{"formula": "4H-SiC(112̄0) with 3.7 F per nm² adsorbed onto the initially bare surface", "case": "reaction F(g) → F(surface), cell area 1.07 nm²", "xc": "RPBE//r2SCAN+rVV10", "remark": "r2SCAN+rVV10 missed its lab check on metals", "avg. reaction energy, zero to current coverage [eV]": -5.09}
{"formula": "clean Rh(100) surface after uptake of 0.9 S atoms/nm²", "case": "reaction S(g) → S(surface), cell area 1.15 nm²", "xc": "rev-vdW-DF2//r2SCAN+rVV10", "remark": "r2SCAN+rVV10 missed its lab check", "avg. reaction energy, zero to current coverage [eV]": -6.14}
{"formula": "NbN(100), starting from the clean surface, with 5.2 N per nm² each exchanged for 3 F", "case": "reaction N(surface) + 3 HF(g) → 3 F(surface) + NH3(g), cell area 0.78 nm²", "xc": "r2SCAN+rVV10", "remark": "not checked against measurements; a rebuilt layer, which a real surface needn't reach; the slab may be too thin", "avg. reaction energy, zero to current coverage [eV]": -3.23, "average reaction energy from 2.6 per nm² to this coverage [eV]": -2.67}
{"formula": "β-Si₃N₄(101̄0) with 4.5 NH₂ and 4.5 NH per nm², after adsorbing 0.8 HF per nm²", "case": "reaction HF(g) → HF(surface, split or whole), cell area 1.32 nm²", "xc": "rev-vdW-DF2//r2SCAN+rVV10", "remark": "not checked against measurements", "avg. reaction energy, zero to current coverage [eV]": -1.50}
{"formula": "(111)-oriented bixbyite-phase Y₂O₃ with HBr adsorbed on its previously bare surface at an areal density of 1.5 nm⁻²", "case": "reaction HBr(g) → HBr(surface, split or whole), cell area 1.94 nm²", "xc": "HSE06//r2SCAN+rVV10", "remark": "not checked against measurements", "avg. reaction energy, zero to current coverage [eV]": -3.22, "average reaction energy from 0.5 per nm² to this coverage [eV]": -3.15}
{"formula": "clean Pd(111) surface after uptake of 11.4 Br atoms/nm²", "case": "reaction 1/2 Br2(g) → Br(surface), cell area 0.79 nm²", "xc": "r2SCAN+rVV10", "remark": "this method missed its lab check; a rebuilt layer, which a real surface needn't reach; its electronic state is in doubt; r2SCAN+rVV10's magnetism here may be an artefact", "avg. reaction energy, zero to current coverage [eV]": -1.34, "average reaction energy from 7.6 per nm² to this coverage [eV]": -0.84}
{"formula": "clean Ru(0001) surface after uptake of 11.9 I atoms/nm²", "case": "reaction 1/2 I2(g) → I(surface), cell area 0.76 nm²", "xc": "RPBE//r2SCAN+rVV10", "remark": "r2SCAN+rVV10 missed its lab check; a rebuilt layer, which a real surface needn't reach", "avg. reaction energy, zero to current coverage [eV]": -0.50, "average reaction energy from 7.9 per nm² to this coverage [eV]": 0.37}
{"formula": "clean Ir(111) surface after uptake of 7.9 O atoms/nm²", "case": "reaction H2O(g) → O(surface) + H2(g), cell area 0.76 nm²", "xc": "rev-vdW-DF2//r2SCAN+rVV10", "remark": "r2SCAN+rVV10 missed its lab check", "avg. reaction energy, zero to current coverage [eV]": 0.72}
{"formula": "initially bare GaN(10-10), after adsorbing 4.1 Cl per nm²", "case": "reaction 1/2 Cl2(g) → Cl(surface), 0.99 nm² cell", "xc": "rev-vdW-DF2//r2SCAN+rVV10", "remark": "not checked against measurements", "avg. reaction energy, zero to current coverage [eV]": -1.45, "average reaction energy from 2.0 per nm² to this coverage [eV]": -1.53}
{"formula": "Ge(100)(2×1)-Cl (one Cl atop each dimer atom) with 3.1 F per nm² substituted for Cl", "case": "reaction Cl(surface) + HF(g) → F(surface) + HCl(g), cell area 1.28 nm²", "xc": "HSE06//r2SCAN+rVV10", "remark": "r2SCAN+rVV10 missed its lab check on metals", "avg. reaction energy, zero to current coverage [eV]": 0.33, "average reaction energy from 1.6 per nm² to this coverage [eV]": 0.33}
{"formula": "structurally rearranged OH-functionalized amorphous SiO₂ that has adsorbed 4.1 HF molecules per square nanometer", "case": "reaction HF(g) → HF(surface, split or whole), cell area 1.45 nm²", "xc": "HSE06//r2SCAN+rVV10", "remark": "not checked against measurements; a rebuilt layer, which a real surface needn't reach; one patch of a glass that a learned potential made", "average reaction energy from 2.8 per nm² to this coverage [eV]": -0.69}
{"formula": "clean Ag(111) surface after uptake of 4.6 F atoms/nm²", "case": "reaction HF(g) → F(surface) + 1/2 H2(g), cell area 0.86 nm²", "xc": "r2SCAN+rVV10", "remark": "this method missed its lab check", "avg. reaction energy, zero to current coverage [eV]": -0.07}
{"formula": "ZrN(100) surface carrying 14.3 adsorbed oxygen atoms per nm², with no adsorbates beforehand", "case": "reaction 1/2 O2(g) → O(surface), cell area 0.84 nm²", "xc": "rev-vdW-DF2//r2SCAN+rVV10", "remark": "not checked against measurements; a rebuilt layer, which a real surface needn't reach; the slab may be too thin", "avg. reaction energy, zero to current coverage [eV]": -3.58, "average reaction energy from 9.5 per nm² to this coverage [eV]": -3.02}
{"formula": "rearranged form of bare C54-TiSi2(001), after adsorbing 3.8 O per nm²", "case": "reaction 1/2 O2(g) → O(surface), 1.57 nm² cell", "xc": "rev-vdW-DF2//r2SCAN+rVV10", "remark": "not checked against measurements; a rebuilt layer, which a real surface needn't reach", "avg. reaction energy, zero to current coverage [eV]": -4.08, "average reaction energy from 0.6 per nm² to this coverage [eV]": -4.01}
{"formula": "diamond(111), with one H on each top C atom, after adsorbing 1.1 HCl per nm²", "case": "reaction HCl(g) → HCl(surface, split or whole), 0.88 nm² cell", "xc": "HSE06//r2SCAN+rVV10", "remark": "r2SCAN+rVV10 missed its lab check on metals; a rebuilt layer, which a real surface needn't reach", "avg. reaction energy, zero to current coverage [eV]": 3.17}
{"formula": "amorphous HfO₂ with an initial OH density of 6.7 × 10¹⁴ cm⁻², after adsorbing 1.7 × 10¹⁴ HCl cm⁻²", "case": "reaction HCl(g) → HCl(surface, split or whole), cell area 1.20 nm²", "xc": "RPBE//r2SCAN+rVV10", "remark": "not checked against measurements; a rebuilt layer, which a real surface needn't reach; one patch of a glass that a learned potential made", "avg. reaction energy, zero to current coverage [eV]": -1.12, "average reaction energy from 0.8 per nm² to this coverage [eV]": -1.71}
{"formula": "SnO₂(110) (rutile, initially clean) following 1:2 O-to-F exchange of 4.7 O/nm²", "case": "reaction O(surface) + F2(g) → 2 F(surface) + 1/2 O2(g), cell area 1.29 nm²", "xc": "RPBE//r2SCAN+rVV10", "remark": "not checked against measurements; sensitive to the slab's thickness", "avg. reaction energy, zero to current coverage [eV]": -4.21}
{"formula": "initially clean monoclinic WO₃(001) with 1.8 × 10¹⁴ O atoms per cm² replaced, each by 2 Cl atoms", "case": "reaction O(surface) + 2 HCl(g) → 2 Cl(surface) + H2O(g), cell area 1.08 nm²", "xc": "r2SCAN+rVV10", "remark": "not checked against measurements", "avg. reaction energy, zero to current coverage [eV]": -0.64, "average reaction energy from 0.9 per nm² to this coverage [eV]": -0.85}
{"formula": "initially bare rutile GeO2(110), after adsorbing 0.9 HBr per nm²", "case": "reaction HBr(g) → HBr(surface, split or whole), 1.07 nm² cell", "xc": "RPBE//r2SCAN+rVV10", "remark": "not checked against measurements; sensitive to the slab's thickness", "avg. reaction energy, zero to current coverage [eV]": -0.98}
{"formula": "F-covered Si(100) at 13.5 F atoms/nm², starting from the clean p(2×2) buckled-dimer surface", "case": "reaction F(g) → F(surface), cell area 1.18 nm²", "xc": "HSE06//r2SCAN+rVV10", "remark": "r2SCAN+rVV10 missed its lab check on metals; a rebuilt layer, which a real surface needn't reach", "avg. reaction energy, zero to current coverage [eV]": -5.19}
{"formula": "GaAs(110) surface carrying 13.3 adsorbed oxygen atoms per nm², with no adsorbates beforehand", "case": "reaction H2O(g) → O(surface) + H2(g), cell area 1.35 nm²", "xc": "r2SCAN+rVV10", "remark": "this method missed its lab check on metals; a rebuilt layer, which a real surface needn't reach", "avg. reaction energy, zero to current coverage [eV]": -0.07}
{"formula": "initially pristine α-Al₂O₃(11̄02) with HF adsorbed at 1.6 nm⁻²", "case": "reaction HF(g) → HF(surface, split or whole), cell area 1.22 nm²", "xc": "r2SCAN+rVV10", "remark": "not checked against measurements", "avg. reaction energy, zero to current coverage [eV]": -2.30, "average reaction energy from 0.8 per nm² to this coverage [eV]": -2.34}
{"formula": "clean W(110) surface after uptake of 14.2 S atoms/nm²", "case": "reaction H2S(g) → S(surface) + H2(g), cell area 0.85 nm²", "xc": "rev-vdW-DF2//r2SCAN+rVV10", "remark": "r2SCAN+rVV10 missed its lab check; a rebuilt layer, which a real surface needn't reach", "avg. reaction energy, zero to current coverage [eV]": -1.77}
{"formula": "initially bare anatase TiO₂(001) surface at an adsorbed HF coverage of 7.0 nm⁻²", "case": "reaction HF(g) → HF(surface, split or whole), cell area 1.28 nm²", "xc": "RPBE//r2SCAN+rVV10", "remark": "not checked against measurements; a rebuilt layer, which a real surface needn't reach; the starting surface has a lower form", "avg. reaction energy, zero to current coverage [eV]": -1.06, "average reaction energy from 5.5 per nm² to this coverage [eV]": -0.50}